DFT results

When interstitial H near the interface of nitrided SiO2 on the polar faces of 4H-SiC (1.1 Å into the amorphous SiO2 from interface 1, the Si face, (0001), of 4H-SiC against nitrided SiO2, bonded to 1 C at charge +2, bonded to 1 Si at charge -1) is calculated with hybrid DFT (HSE06) (remark: one site in one model), the net spin moment (charge state -1) is 0.00 μB, the length of the H atom's shortest bond, to Si (charge state -1) is 1.48 Å and the intrinsic atomic orbital (IAO) charge of the H atom (charge state -1) is -0.11 e. When V_O + F near the interface of a-HfO$_{2}$ on a-InGaZn$_{4}$O$_{7}$ (1.8 Å into the a-HfO$_{2}$ from interface 1) is calculated with hybrid DFT (HSE06) (remark: one site in one model), the net spin moment (charge state +1) is 0.00 μB, the length of the F atom's shortest bond, to Hf (charge state +1) is 2.17 Å and the intrinsic atomic orbital (IAO) charge of the F atom (charge state +1) is -0.48 e. When vacant O site near the boundary between non-crystalline HfO$_{2}$ and non-crystalline Al$_{2}$O$_{3}$ (5.2 Å from interface 2 in a-HfO$_{2}$, coordinated by 4 Hf) is calculated with hybrid DFT (HSE06) (remark: one site in one model), the net spin moment (charge state -1) is 1 μB, the shortest distance across the vacancy, Hf-Hf (charge state -1) is 3.19 Å and the largest Hirshfeld spin of one atom, on Hf (charge state -1) is 0.42 μB. When an O vacancy near the interface of amorphous SiO2 on amorphous InGaZnO4 (model 2) (5.5 Å into the amorphous InGaZnO4 from interface 2, at a site bonded to 3 Ga + 1 In) is calculated with hybrid DFT (HSE06) (remark: one site in one model), the net spin moment (charge state +2) is 0.00 μB and the shortest distance across the vacancy, Ga-Ga (charge state +2) is 3.37 Å. When an O vacancy with added N near the interface of monoclinic HfO2(001) on amorphous SiO2 (0.2 Å into the monoclinic HfO2 from interface 1) is calculated with hybrid DFT (HSE06) (remark: one site in one model), the net spin moment (charge state +1) is 0.00 μB, the length of the N atom's shortest bond, to O (charge state +1) is 1.469 Å and the intrinsic atomic orbital (IAO) charge of the N atom (charge state +1) is -0.65 e. We ran hybrid DFT (HSE06) on interstitial H near the interfaces of the HfO$_{2}$/SiO$_{2}$/Si(001) structure (1.0 Å deep in the Si from interface 1, upper Si(001) surface facing SiO$_{2}$, bonds to 2 Si at charge +1 vs. 1 Si at charge -1) (remark: one site in one model) and found that its net spin moment (charge state +1) is 0.00 μB, its length of the H atom's shortest bond, to Si (charge state +1) is 1.575 Å and its intrinsic atomic orbital (IAO) charge of the H atom (charge state +1) is -0.17 e. We ran hybrid DFT (HSE06) on an interface-adjacent O vacancy for o-Hf$_{0.5}$Zr$_{0.5}$O$_{2}$(100) on a-SiO$_{2}$ (depth 0.7 Å into o-Hf$_{0.5}$Zr$_{0.5}$O$_{2}$ measured from interface 1, 1 Hf + 1 Zr coordination) (remark: one site in one model) and found that its net spin moment (charge state 0) is 0.00 μB and its shortest distance across the vacancy, Zr-Hf (charge state 0) is 3.31 Å. We ran hybrid DFT (HSE06) on W-site Re in free-standing 2H-WTe$_{2}$ single layer (remark: such sites, shapes and spins missed their lab check) and found that its net spin moment (charge +1) is 0.0 μB, its distance from the Re atom to its nearest neighbour, Te (charge +1) is 2.68 Å, its Bader charge of the Re atom (charge +1) is 0.13 e, its net spin moment (charge 0) is 1 μB, its distance from the Re atom to its nearest neighbour, Te (charge 0) is 2.64 Å and its Bader charge of the Re atom (charge 0) is 0.17 e. We ran hybrid DFT (HSE06) on Mg_In with added H near the a-Al$_{2}$O$_{3}$/a-In$_{3}$GaZn$_{2}$O$_{8}$ interface (2.4 Å into the a-In$_{3}$GaZn$_{2}$O$_{8}$ from interface 1) (remark: one site in one model) and found that its net spin moment (charge state -2) is 0.00 μB. We ran hybrid DFT (HSE06) on V_O + S near the interface of a-Al$_{2}$O$_{3}$ on a-InGaZn$_{4}$O$_{7}$ (0.2 Å into the a-Al$_{2}$O$_{3}$ from interface 1) (remark: one site in one model) and found that its net spin moment (charge state 0) is 0.00 μB, its length of the S atom's shortest bond, to Zn (charge state 0) is 2.243 Å and its intrinsic atomic orbital (IAO) charge of the S atom (charge state 0) is -0.65 e. We ran hybrid DFT (HSE06) on vacant O site near the boundary between non-crystalline Al$_{2}$O$_{3}$ and non-crystalline InGaZnO$_{4}$ (2.0 Å from interface 2 in a-Al$_{2}$O$_{3}$, coordinated by 2 Al) (remark: one site in one model) and found that its net spin moment (charge state +2) is 0.00 μB and its shortest distance across the vacancy, Al-Al (charge state +2) is 5.33 Å. We ran hybrid DFT (HSE06) on a silicon vacancy (V_Si) in the vicinity of the Si(001)-HfO$_{2}$ interface (4-fold Si-coordinated site in Si, 4.6 Å away from interface 1, where the upper Si(001) face meets HfO$_{2}$) (remark: one site in one model; the defect moves or rebonds away from this site) and found that its net spin moment (charge state -1) is 1 μB, its shortest distance across the vacancy, Si-Si (charge state -1) is 2.41 Å and its largest Hirshfeld spin of one atom, on Si (charge state -1) is 0.41 μB.